Simulation summary

orthorhombic CuCsS4 in P212121, orthorhombic | r2SCAN | electronic part of the relative permittivity at the r²SCAN level 4.76
Cs5AsS4Cl2 in Amm2 | r2SCAN | electronic part of the relative permittivity at the r²SCAN level 2.90